{"formula": "Rh5Pb3", "sg": "Cmmm", "xc": "PBEsol", "lowest zone-centre optic mode frequency (negative when imaginary) [cm-1]": 66.05}
{"formula": "V6Mo", "sg": "R-3", "case": "+3% (0001) biaxial strain, out-of-plane dimension fixed", "xc": "PBEsol", "lowest zone-centre optic mode frequency (negative when imaginary) [cm-1]": 145.0}
{"formula": "Mo4Ni3", "sg": "P6/mmm", "xc": "PET-OMat-S (machine-learned potential)", "lowest zone-centre optic mode frequency (negative when imaginary) [cm-1]": 83.39}
{"formula": "Pb3CdS2Se2", "sg": "R3m", "case": "shear strain of +2.4% between the [11-20] and [1-100] directions", "xc": "r2SCAN", "lowest zone-centre optic mode frequency (negative when imaginary) [cm-1]": 34.10}
{"formula": "TaS2", "sg": "P-3m1", "case": "cell parameters taken from TaSe2", "xc": "rVV10", "lowest zone-centre optic mode frequency (negative when imaginary) [cm-1]": 164.2}
{"formula": "RuCuAl2", "sg": "Fm-3m", "xc": "optB88-vdW", "lowest zone-centre optic mode frequency (negative when imaginary) [cm-1]": 144.2}
{"formula": "Bi2STeCl2", "sg": "P3m1", "case": "+1% [0001] uniaxial strain", "xc": "LDA", "lowest zone-centre optic mode frequency (negative when imaginary) [cm-1]": 23.81}
{"formula": "CsRbTe2", "sg": "Pmc2_1", "xc": "HSE06", "lowest zone-centre optic mode frequency (negative when imaginary) [cm-1]": 26.54}
{"formula": "La6As3P", "sg": "Cm", "case": "under uniaxial strain of +1.5% in the [100] direction, other dimensions fixed", "xc": "r2SCAN", "lowest zone-centre optic mode frequency (negative when imaginary) [cm-1]": 58.77}
{"formula": "AlFBrI", "sg": "R3m", "case": "cell parameters taken from ScFBrI", "xc": "BEEF-vdW", "lowest zone-centre optic mode frequency (negative when imaginary) [cm-1]": -212.1}
{"formula": "MoN2", "sg": "P-6m2", "case": "under 2.5 GPa pressure", "xc": "PBEsol", "lowest zone-centre optic mode frequency (negative when imaginary) [cm-1]": 580.3, "mean phonon thermal conductivity κ_ph at a temperature of 300 K [W/(m K)]": 173.8, "lattice thermal conductivity perpendicular to the c axis at 300 K [W/(m K)]": 159.6, "c-axis κ_lat at 300 K [W/(m K)]": 202.3, "direction-averaged lattice contribution to the thermal conductivity at 300 K with every element isotopically pure [W/(m K)]": 243.5}
{"formula": "WRh3", "sg": "P6_3/mmc", "xc": "r2SCAN", "lowest zone-centre optic mode frequency (negative when imaginary) [cm-1]": 104.2}
{"formula": "SrNiSiN", "sg": "P4/nmm", "xc": "SevenNet-0 (machine-learned potential)", "remark": "doubtful: it relaxed to a cell whose proportions differ from the given one's by over 8%", "lowest zone-centre optic mode frequency (negative when imaginary) [cm-1]": 92.39}
{"formula": "Ti2AuAg3", "sg": "P4mm", "xc": "PET-OMat-S (machine-learned potential)", "lowest zone-centre optic mode frequency (negative when imaginary) [cm-1]": 76.29}
{"formula": "La2NiAg", "sg": "P4/mmm", "xc": "PBEsol", "lowest zone-centre optic mode frequency (negative when imaginary) [cm-1]": 51.21}
{"formula": "LiSrAs", "sg": "P4/nmm", "case": "cell parameters taken from LiSrP", "xc": "HSE06", "lowest zone-centre optic mode frequency (negative when imaginary) [cm-1]": 98.03}
{"formula": "MgScPtCu", "sg": "F-43m", "xc": "PBEsol", "lowest zone-centre optic mode frequency (negative when imaginary) [cm-1]": 92.95, "electron-phonon interaction constant lambda": 0.402, "mean free path l_e of conduction electrons at 300 K [nm]": 6.753}
{"formula": "NbW5", "sg": "P-3m1", "xc": "HSE06", "lowest zone-centre optic mode frequency (negative when imaginary) [cm-1]": 159.7}
{"formula": "Ag2HgGeSe4", "sg": "I-42m", "xc": "PBEsol", "lowest zone-centre optic mode frequency (negative when imaginary) [cm-1]": 18.32}
{"formula": "In3NSb2", "sg": "P3m1", "xc": "PBEsol", "lowest zone-centre optic mode frequency (negative when imaginary) [cm-1]": 25.49}
{"formula": "CdRhPdZn", "sg": "F-43m", "case": "cell parameters taken from MgRhPdZn", "xc": "PET-MAD-S 1.6 (machine-learned potential)", "lowest zone-centre optic mode frequency (negative when imaginary) [cm-1]": 174.8}
{"formula": "Au3Ag", "sg": "Pmm2", "case": "under 4.5 GPa pressure", "xc": "PET-OMat-S (machine-learned potential)", "lowest zone-centre optic mode frequency (negative when imaginary) [cm-1]": 46.27}
{"formula": "V2Ru3", "sg": "I4/mmm", "xc": "HISS", "lowest zone-centre optic mode frequency (negative when imaginary) [cm-1]": 107.9}
{"formula": "SnSe2", "sg": "I-42d", "case": "-1.5% [110] uniaxial strain", "xc": "r2SCAN", "lowest zone-centre optic mode frequency (negative when imaginary) [cm-1]": 43.08}
{"formula": "LaScGa2", "sg": "P4/mmm", "xc": "PET-OMat-S (machine-learned potential)", "lowest zone-centre optic mode frequency (negative when imaginary) [cm-1]": 83.85}
{"formula": "Cd3Zn2Se4Te", "sg": "Cm", "case": "under 2 GPa pressure", "xc": "HSE06", "lowest zone-centre optic mode frequency (negative when imaginary) [cm-1]": 36.91}
{"formula": "LiSbF6", "sg": "Fm-3m", "xc": "PBEsol", "lowest zone-centre optic mode frequency (negative when imaginary) [cm-1]": -40.55, "average electronic part of the relative permittivity": 1.931, "long-wavelength refractive index n_∞ averaged over polarisation directions": 1.389, "birefringence (n_e − n_o)": 0.000}
{"formula": "Zn2Ge2P3Sb", "sg": "C2", "case": "under uniaxial strain of -3.6% in the [010] direction, other dimensions fixed", "xc": "PET-MAD-S 1.6 (machine-learned potential)", "lowest zone-centre optic mode frequency (negative when imaginary) [cm-1]": 79.41}
{"formula": "MnCuGa", "sg": "P6_3/mmc", "case": "+2.4% (11-20) biaxial strain, out-of-plane dimension fixed", "xc": "r2SCAN", "lowest zone-centre optic mode frequency (negative when imaginary) [cm-1]": 76.99}
{"formula": "V5Cu", "sg": "Cmmm", "xc": "r2SCAN", "lowest zone-centre optic mode frequency (negative when imaginary) [cm-1]": 153.7}
{"formula": "Cu2ZnPbSe4", "sg": "I-4", "xc": "PBEsol", "lowest zone-centre optic mode frequency (negative when imaginary) [cm-1]": 55.72, "mean phonon thermal conductivity κ_ph at a temperature of 300 K [W/(m K)]": 4.930, "lattice thermal conductivity perpendicular to the c axis at 300 K [W/(m K)]": 4.977, "c-axis κ_lat at 300 K [W/(m K)]": 4.836, "direction-averaged lattice contribution to the thermal conductivity at 300 K with every element isotopically pure [W/(m K)]": 4.973}
{"formula": "Cd3S2Se", "sg": "Cmc2_1", "xc": "PBEsol", "lowest zone-centre optic mode frequency (negative when imaginary) [cm-1]": 38.25}